Relaxed structures from a DFT study of Ru(acac)3 adsorbed on Ru(10-15) precovered with 5.9 Si per nm²

They can include metastable forms and reference structures, such as a clean host or a free molecule. Learned potentials proposed many of the starting structures, and made any amorphous part.

A slab (C15H21O6Ru101Si10), relaxed in rev-vdW-DF2 with the first 50 atoms held:
153
Lattice="14.2115 0 0 -6.4626 11.9131 0 0 0 27.5" pbc="T T F"
Ru 7.378 0.919 6
Ru 6.086 3.301 6
Ru 4.793 5.684 6
Ru 3.501 8.067 6
Ru 2.208 10.449 6
Ru 0.273 0.148 6.134
Ru -1.02 2.53 6.134
Ru -2.312 4.913 6.134
Ru -3.605 7.296 6.134
Ru -4.897 9.678 6.134
Ru 4.793 1.058 6.803
Ru 3.501 3.441 6.803
Ru 2.208 5.824 6.803
Ru 0.916 8.206 6.803
Ru -0.377 10.589 6.803
Ru 11.899 0.287 6.937
Ru 10.607 2.67 6.937
Ru 9.314 5.053 6.937
Ru 8.022 7.435 6.937
Ru 6.729 9.818 6.937
Ru 2.208 1.198 7.607
Ru 0.916 3.581 7.607
Ru -0.377 5.963 7.607
Ru -1.669 8.346 7.607
Ru -2.962 10.729 7.607
Ru 9.314 0.427 7.741
Ru 8.022 2.81 7.741
Ru 6.729 5.192 7.741
Ru 5.437 7.575 7.741
Ru 4.144 9.957 7.741
Ru -0.377 1.338 8.41
Ru -1.669 3.72 8.41
Ru -2.962 6.103 8.41
Ru -4.254 8.485 8.41
Ru -5.547 10.868 8.41
Ru 6.729 0.567 8.544
Ru 5.437 2.949 8.544
Ru 4.144 5.332 8.544
Ru 2.852 7.714 8.544
Ru 1.559 10.097 8.544
Ru 11.25 1.477 9.214
Ru 9.957 3.86 9.214
Ru 8.665 6.242 9.214
Ru 7.372 8.625 9.214
Ru 6.08 11.008 9.214
Ru 4.144 0.706 9.348
Ru 2.852 3.089 9.348
Ru 1.559 5.471 9.348
Ru 0.267 7.854 9.348
Ru -1.026 10.237 9.348
Ru 8.637 1.603 10.002
Ru 7.341 3.98 10.004
Ru 6.037 6.367 10.015
Ru 4.74 8.739 9.995
Ru 3.461 11.123 10.018
Ru 1.559 0.841 10.167
Ru 0.26 3.224 10.169
Ru -1.028 5.608 10.168
Ru -2.323 7.998 10.162
Ru -3.611 10.379 10.174
Ru 6.087 1.758 10.846
Ru 4.784 4.139 10.836
Ru 3.494 6.538 10.841
Ru 0.91 11.285 10.847
Ru 2.221 8.896 10.867
Ru 13.169 0.977 10.972
Ru 11.895 3.37 10.984
Ru 10.591 5.739 10.963
Ru 9.285 8.124 10.963
Ru 7.999 10.507 10.965
Ru 3.514 1.912 11.548
Ru 9.292 3.497 11.649
Ru 2.19 4.265 11.567
Ru 7.989 5.875 11.646
Ru 0.896 6.666 11.572
Ru -0.371 9.062 11.552
Ru -1.659 11.437 11.57
Ru 10.585 1.115 11.652
Ru 6.688 8.254 11.654
Ru 5.396 10.637 11.654
Ru 0.867 2.006 12.505
Ru -1.722 6.777 12.482
Ru -3.032 9.155 12.5
Ru -4.309 11.532 12.513
Ru 8.012 1.258 12.618
Ru 6.71 3.644 12.622
Ru -0.392 4.417 12.572
Ru 5.436 6.019 12.595
Ru 2.855 10.814 12.595
Ru 4.135 8.37 12.907
Ru 12.487 2.147 13.204
Ru 11.184 4.524 13.202
Ru 9.887 6.907 13.183
Ru 8.617 9.29 13.2
Ru 7.32 11.685 13.201
Ru 5.465 1.427 13.341
Ru 4.149 3.773 13.311
Ru 2.775 6.12 13.327
Ru 0.27 10.98 13.332
Ru 1.498 8.563 13.418
Si 10.018 2.348 13.739
Si 8.719 4.723 13.736
Si 7.442 7.105 13.731
Si 6.196 9.542 13.679
Si 4.857 11.893 13.749
Si 2.99 1.586 13.836
Si -0.96 8.799 13.822
Si -2.212 11.142 13.889
Si 1.64 3.871 13.954
Si 0.226 6.423 13.971
C 3.751 7.968 15.105
H -2.598 6.412 15.213
O 3.4 6.597 15.171
H 2.824 9.926 15.218
C 2.565 8.861 15.338
H 0.667 1.41 15.691
O 1.604 3.85 15.83
O 0.066 6.266 15.842
H 5.75 7.569 15.889
H -2.132 7.915 15.999
C 4.869 8.186 16.122
C -2.269 6.834 16.186
H 5.163 9.246 16.167
H 0.974 10.68 16.387
C 2.097 2.794 16.528
Ru 2.023 5.789 16.536
C 1.829 8.698 16.568
C 1.162 1.638 16.65
H 6.157 3.609 16.671
C -1.007 6.209 16.654
H -3.069 6.7 16.924
H 1.67 0.74 17.024
C 3.321 2.854 17.142
H 4.5 7.882 17.119
C 1.051 9.864 17.119
C 4.177 3.994 17.321
O 3.812 5.211 17.264
O 1.853 7.655 17.305
H 0.361 1.917 17.359
H 0.041 9.541 17.414
H 3.689 1.919 17.57
C 5.625 3.756 17.63
C -0.99 5.622 17.904
H 1.555 10.236 18.026
H 6.058 4.629 18.132
H 5.774 2.849 18.23
O 1.29 5.027 18.233
H -1.95 5.631 18.421
C 0.078 5.033 18.618
H -0.654 3.367 19.758
C -0.202 4.357 19.933
H 0.733 4.22 20.488
H -0.914 4.938 20.537

A slab (C15H21O6Ru101Si10), relaxed in rev-vdW-DF2 with the first 50 atoms held:
153
Lattice="14.2115 0 0 -6.4626 11.9131 0 0 0 27.5" pbc="T T F"
Ru 7.378 0.919 6
Ru 6.086 3.301 6
Ru 4.793 5.684 6
Ru 3.501 8.067 6
Ru 2.208 10.449 6
Ru 0.273 0.148 6.134
Ru -1.02 2.53 6.134
Ru -2.312 4.913 6.134
Ru -3.605 7.296 6.134
Ru -4.897 9.678 6.134
Ru 4.793 1.058 6.803
Ru 3.501 3.441 6.803
Ru 2.208 5.824 6.803
Ru 0.916 8.206 6.803
Ru -0.377 10.589 6.803
Ru 11.899 0.287 6.937
Ru 10.607 2.67 6.937
Ru 9.314 5.053 6.937
Ru 8.022 7.435 6.937
Ru 6.729 9.818 6.937
Ru 2.208 1.198 7.607
Ru 0.916 3.581 7.607
Ru -0.377 5.963 7.607
Ru -1.669 8.346 7.607
Ru -2.962 10.729 7.607
Ru 9.314 0.427 7.741
Ru 8.022 2.81 7.741
Ru 6.729 5.192 7.741
Ru 5.437 7.575 7.741
Ru 4.144 9.957 7.741
Ru -0.377 1.338 8.41
Ru -1.669 3.72 8.41
Ru -2.962 6.103 8.41
Ru -4.254 8.485 8.41
Ru -5.547 10.868 8.41
Ru 6.729 0.567 8.544
Ru 5.437 2.949 8.544
Ru 4.144 5.332 8.544
Ru 2.852 7.714 8.544
Ru 1.559 10.097 8.544
Ru 11.25 1.477 9.214
Ru 9.957 3.86 9.214
Ru 8.665 6.242 9.214
Ru 7.372 8.625 9.214
Ru 6.08 11.008 9.214
Ru 4.144 0.706 9.348
Ru 2.852 3.089 9.348
Ru 1.559 5.471 9.348
Ru 0.267 7.854 9.348
Ru -1.026 10.237 9.348
Ru 8.626 1.597 10.013
Ru 7.334 3.982 10.005
Ru 6.05 6.365 10.007
Ru 4.756 8.746 10.009
Ru 3.45 11.126 10.016
Ru -2.319 7.996 10.143
Ru 1.554 0.849 10.161
Ru 0.272 3.22 10.162
Ru -1.02 5.606 10.157
Ru -3.614 10.382 10.163
Ru 6.079 1.75 10.846
Ru 4.788 4.141 10.849
Ru 3.496 6.524 10.841
Ru 2.203 8.909 10.835
Ru 0.907 11.29 10.888
Ru 13.177 0.979 10.963
Ru 11.873 3.357 10.965
Ru 10.587 5.747 10.962
Ru 9.294 8.124 10.973
Ru 8.007 10.506 10.971
Ru 10.576 1.106 11.65
Ru 3.514 1.904 11.557
Ru 9.282 3.5 11.646
Ru 2.212 4.293 11.571
Ru 0.909 6.68 11.579
Ru -0.362 9.051 11.573
Ru -1.682 11.422 11.589
Ru 7.999 5.879 11.651
Ru 6.699 8.262 11.656
Ru 5.402 10.642 11.651
Ru -1.703 6.778 12.439
Ru 0.867 2.005 12.503
Ru -0.441 4.374 12.493
Ru -3.022 9.167 12.501
Ru -4.302 11.541 12.493
Ru 8.017 1.285 12.592
Ru 6.697 3.626 12.633
Ru 5.432 6.024 12.618
Ru 4.126 8.402 12.6
Ru 2.823 10.78 12.615
Ru 12.491 2.14 13.195
Ru 11.2 4.549 13.189
Ru 9.903 6.904 13.196
Ru 8.601 9.289 13.2
Ru 7.307 11.672 13.188
Ru 5.42 1.417 13.339
Ru 4.163 3.812 13.345
Ru 2.862 6.168 13.311
Ru 1.567 8.557 13.404
Ru 0.165 10.926 13.45
Si 10.072 2.396 13.687
Si 8.714 4.727 13.743
Si 7.438 7.112 13.739
Si 6.125 9.491 13.743
Si 4.844 11.868 13.736
Si 2.974 1.62 13.851
Si 1.658 3.991 13.881
Si 0.297 6.229 13.895
Si -1.044 8.743 13.857
Si -2.36 11.083 14.004
H 8.157 1.436 15.217
H -5.319 11.782 15.263
O -0.947 8.098 15.443
C 0.155 7.119 15.626
H 2.348 7.249 15.593
H 9.089 0.007 15.662
C 1.457 7.898 15.681
O -2.734 10.727 15.839
O 0.201 11.094 15.847
C 8.409 0.771 16.067
C -4.923 11.676 16.294
H 3.761 8.931 16.445
C -3.956 10.548 16.394
H 2.039 0.714 16.541
C 7.164 0.147 16.574
H -1.133 5.716 16.646
Ru -1.097 9.751 16.748
H 8.917 1.372 16.832
C -0.171 6.225 16.809
C 1.638 8.775 16.81
H 0.615 5.458 16.898
H -5.772 11.521 16.971
H 9.941 6.389 17.141
C -4.305 9.392 17.054
C 3.034 9.134 17.242
H 8.852 9.325 17.328
C -3.491 8.327 17.545
H 3.082 10.193 17.53
O 0.689 9.208 17.553
H -0.226 6.791 17.75
O -2.228 8.381 17.677
C 6.614 0.658 17.753
C 10.056 7.063 18.009
H 3.303 8.539 18.131
H 7.116 1.537 18.156
O -1.524 10.971 18.267
H 9.053 7.249 18.414
C 5.522 0.176 18.488
H -3.53 6.557 18.755
H 4.022 1.439 19.34
C 4.97 0.966 19.642
H 5.659 1.756 19.965
H 4.749 0.296 20.484

A slab (C15H21O6Ru101Si10), relaxed in rev-vdW-DF2 with the first 50 atoms held:
153
Lattice="14.2115 0 0 -6.4626 11.9131 0 0 0 27.5" pbc="T T F"
Ru 7.378 0.919 6
Ru 6.086 3.301 6
Ru 4.793 5.684 6
Ru 3.501 8.067 6
Ru 2.208 10.449 6
Ru 0.273 0.148 6.134
Ru -1.02 2.53 6.134
Ru -2.312 4.913 6.134
Ru -3.605 7.296 6.134
Ru -4.897 9.678 6.134
Ru 4.793 1.058 6.803
Ru 3.501 3.441 6.803
Ru 2.208 5.824 6.803
Ru 0.916 8.206 6.803
Ru -0.377 10.589 6.803
Ru 11.899 0.287 6.937
Ru 10.607 2.67 6.937
Ru 9.314 5.053 6.937
Ru 8.022 7.435 6.937
Ru 6.729 9.818 6.937
Ru 2.208 1.198 7.607
Ru 0.916 3.581 7.607
Ru -0.377 5.963 7.607
Ru -1.669 8.346 7.607
Ru -2.962 10.729 7.607
Ru 9.314 0.427 7.741
Ru 8.022 2.81 7.741
Ru 6.729 5.192 7.741
Ru 5.437 7.575 7.741
Ru 4.144 9.957 7.741
Ru -0.377 1.338 8.41
Ru -1.669 3.72 8.41
Ru -2.962 6.103 8.41
Ru -4.254 8.485 8.41
Ru -5.547 10.868 8.41
Ru 6.729 0.567 8.544
Ru 5.437 2.949 8.544
Ru 4.144 5.332 8.544
Ru 2.852 7.714 8.544
Ru 1.559 10.097 8.544
Ru 11.25 1.477 9.214
Ru 9.957 3.86 9.214
Ru 8.665 6.242 9.214
Ru 7.372 8.625 9.214
Ru 6.08 11.008 9.214
Ru 4.144 0.706 9.348
Ru 2.852 3.089 9.348
Ru 1.559 5.471 9.348
Ru 0.267 7.854 9.348
Ru -1.026 10.237 9.348
Ru 8.626 1.597 10.013
Ru 7.334 3.982 10.005
Ru 6.05 6.365 10.007
Ru 4.756 8.746 10.009
Ru 3.45 11.126 10.016
Ru -2.319 7.996 10.143
Ru 1.554 0.849 10.161
Ru 0.271 3.221 10.162
Ru -1.02 5.606 10.157
Ru -3.615 10.382 10.162
Ru 6.079 1.75 10.846
Ru 4.788 4.141 10.849
Ru 3.496 6.524 10.841
Ru 2.203 8.909 10.834
Ru 0.907 11.29 10.888
Ru 13.177 0.979 10.963
Ru 11.873 3.357 10.966
Ru 10.587 5.748 10.962
Ru 9.294 8.124 10.973
Ru 8.007 10.506 10.971
Ru 10.576 1.106 11.65
Ru 3.514 1.904 11.556
Ru 9.282 3.5 11.646
Ru 2.212 4.294 11.571
Ru 0.909 6.68 11.579
Ru -0.363 9.052 11.573
Ru -1.683 11.422 11.589
Ru 7.998 5.879 11.651
Ru 6.699 8.262 11.656
Ru 5.402 10.642 11.651
Ru -1.703 6.778 12.44
Ru 0.867 2.005 12.503
Ru -0.441 4.375 12.493
Ru -3.023 9.167 12.501
Ru -4.303 11.541 12.493
Ru 8.017 1.285 12.591
Ru 6.697 3.626 12.633
Ru 5.432 6.024 12.618
Ru 4.125 8.402 12.6
Ru 2.822 10.78 12.616
Ru 12.491 2.14 13.195
Ru 11.2 4.549 13.189
Ru 9.903 6.904 13.196
Ru 8.601 9.289 13.2
Ru 7.306 11.672 13.188
Ru 5.419 1.418 13.338
Ru 4.163 3.812 13.346
Ru 2.862 6.168 13.311
Ru 1.567 8.558 13.404
Ru 0.163 10.927 13.45
Si 10.073 2.395 13.688
Si 8.714 4.727 13.743
Si 7.438 7.112 13.739
Si 6.125 9.491 13.743
Si 4.842 11.868 13.738
Si 2.974 1.62 13.851
Si 1.658 3.991 13.881
Si 0.297 6.23 13.896
Si -1.045 8.743 13.856
Si -2.363 11.083 14.003
H 8.127 1.461 15.212
H -5.322 11.784 15.261
O -0.948 8.1 15.443
C 0.156 7.122 15.627
H 2.349 7.256 15.594
H 9.069 0.04 15.666
C 1.456 7.904 15.681
O -2.738 10.728 15.837
O 0.193 11.1 15.846
C 8.38 0.8 16.064
C -4.927 11.676 16.293
H 3.757 8.95 16.437
C -3.96 10.548 16.392
H 2.034 0.714 16.542
C 7.137 0.168 16.567
H -1.131 5.719 16.649
Ru -1.102 9.754 16.747
H 8.878 1.409 16.83
C -0.169 6.23 16.811
C 1.636 8.784 16.808
H 0.618 5.464 16.901
H -5.777 11.521 16.97
H 9.937 6.391 17.139
C -4.309 9.392 17.052
C 3.031 9.149 17.236
H 8.848 9.326 17.327
C -3.495 8.328 17.544
H 3.074 10.209 17.523
O 0.686 9.216 17.552
C 6.569 0.687 17.733
O -2.231 8.382 17.675
H -0.224 6.797 17.751
C 10.053 7.063 18.008
H 7.053 1.579 18.128
H 3.305 8.556 18.125
O -1.539 10.975 18.262
H 9.05 7.249 18.414
C 5.482 0.195 18.469
H -3.532 6.557 18.752
H 3.945 1.43 19.295
C 4.907 0.991 19.608
H 5.572 1.806 19.916
H 4.704 0.331 20.462

A slab (C15H21O6Ru101Si10), relaxed in rev-vdW-DF2 with the first 50 atoms held:
153
Lattice="14.2115 0 0 -6.4626 11.9131 0 0 0 27.5" pbc="T T F"
Ru 7.378 0.919 6
Ru 6.086 3.301 6
Ru 4.793 5.684 6
Ru 3.501 8.067 6
Ru 2.208 10.449 6
Ru 0.273 0.148 6.134
Ru -1.02 2.53 6.134
Ru -2.312 4.913 6.134
Ru -3.605 7.296 6.134
Ru -4.897 9.678 6.134
Ru 4.793 1.058 6.803
Ru 3.501 3.441 6.803
Ru 2.208 5.824 6.803
Ru 0.916 8.206 6.803
Ru -0.377 10.589 6.803
Ru 11.899 0.287 6.937
Ru 10.607 2.67 6.937
Ru 9.314 5.053 6.937
Ru 8.022 7.435 6.937
Ru 6.729 9.818 6.937
Ru 2.208 1.198 7.607
Ru 0.916 3.581 7.607
Ru -0.377 5.963 7.607
Ru -1.669 8.346 7.607
Ru -2.962 10.729 7.607
Ru 9.314 0.427 7.741
Ru 8.022 2.81 7.741
Ru 6.729 5.192 7.741
Ru 5.437 7.575 7.741
Ru 4.144 9.957 7.741
Ru -0.377 1.338 8.41
Ru -1.669 3.72 8.41
Ru -2.962 6.103 8.41
Ru -4.254 8.485 8.41
Ru -5.547 10.868 8.41
Ru 6.729 0.567 8.544
Ru 5.437 2.949 8.544
Ru 4.144 5.332 8.544
Ru 2.852 7.714 8.544
Ru 1.559 10.097 8.544
Ru 11.25 1.477 9.214
Ru 9.957 3.86 9.214
Ru 8.665 6.242 9.214
Ru 7.372 8.625 9.214
Ru 6.08 11.008 9.214
Ru 4.144 0.706 9.348
Ru 2.852 3.089 9.348
Ru 1.559 5.471 9.348
Ru 0.267 7.854 9.348
Ru -1.026 10.237 9.348
Ru 8.633 1.6 10.007
Ru 7.336 3.975 10.009
Ru 6.038 6.359 10.02
Ru 4.746 8.747 10.011
Ru 3.464 11.132 10.005
Ru 1.561 0.846 10.17
Ru 0.268 3.233 10.165
Ru -1.023 5.613 10.172
Ru -2.316 7.996 10.179
Ru -3.611 10.37 10.164
Ru 6.075 1.754 10.842
Ru 2.199 8.9 10.846
Ru 0.911 11.287 10.847
Ru 4.788 4.143 10.862
Ru 3.495 6.519 10.869
Ru 13.17 0.98 10.969
Ru 11.879 3.358 10.965
Ru 10.59 5.74 10.959
Ru 9.296 8.129 10.966
Ru 8.005 10.514 10.963
Ru 10.581 1.114 11.649
Ru 3.495 1.899 11.58
Ru 2.233 4.296 11.57
Ru 7.994 5.871 11.642
Ru 0.938 6.676 11.562
Ru 6.697 8.268 11.64
Ru -0.367 9.052 11.573
Ru -1.661 11.441 11.555
Ru 9.282 3.495 11.652
Ru 5.407 10.64 11.653
Ru 0.867 1.987 12.496
Ru -0.449 4.389 12.506
Ru -1.735 6.777 12.504
Ru -3.016 9.154 12.517
Ru -4.299 11.553 12.504
Ru 7.999 1.259 12.624
Ru 6.719 3.634 12.602
Ru 5.452 6.044 12.589
Ru 4.125 8.42 12.612
Ru 2.831 10.789 12.621
Ru 12.47 2.139 13.199
Ru 11.181 4.525 13.191
Ru 9.908 6.905 13.192
Ru 8.605 9.301 13.192
Ru 7.306 11.674 13.192
Ru 5.444 1.391 13.332
Ru 1.571 8.594 13.337
Ru 0.285 10.948 13.348
Ru 4.121 3.741 13.429
Ru 2.811 6.162 13.519
Si 10.008 2.342 13.739
Si 8.714 4.721 13.743
Si 7.48 7.145 13.664
Si 6.12 9.491 13.745
Si 4.838 11.875 13.739
Si 1.597 3.935 13.812
Si 0.332 6.372 13.818
Si -0.923 8.761 13.89
Si -2.219 11.14 13.853
Si 2.897 1.572 13.956
H -5.543 11.299 15.375
O 4.487 4.124 15.537
C 4.444 5.45 15.61
O 2.568 1.477 15.733
H 6.596 5.553 15.69
C 3.225 6.197 15.773
H 5.765 7.158 15.857
H 3.391 7.271 15.917
C 5.719 6.084 16.077
H 0.225 11.661 16.246
C 2.59 0.259 16.376
C -5.169 11.468 16.409
C 2.061 5.698 16.479
H 1.127 7.666 16.507
O 1.872 4.488 16.821
H 0.553 0.201 16.911
H 0.026 6.292 16.873
H -5.1 10.5 16.922
C -2.705 11.704 16.908
Ru 3.339 3.083 16.954
C 1.046 6.686 16.995
C 4.941 0.589 17.12
O 4.903 1.855 17.219
H 5.701 5.944 17.174
H -2.691 10.676 17.279
C -0.19 11.838 17.261
H -0.276 10.856 17.748
H 6.972 0.571 17.804
H 1.22 6.805 18.079
O 4.167 4.391 18.201
O 2.199 2.203 18.337
C 3.825 4.475 19.443
C 2.108 2.638 19.542
H 4.388 6.525 19.743
H 0.091 2.055 19.96
C 2.861 3.692 20.091
H 5.651 5.353 20.149
C 4.569 5.542 20.205
H 1.303 0.832 20.372
C 1.095 1.912 20.388
H 2.684 3.916 21.142
H 4.267 5.582 21.258
H 1.094 2.264 21.426
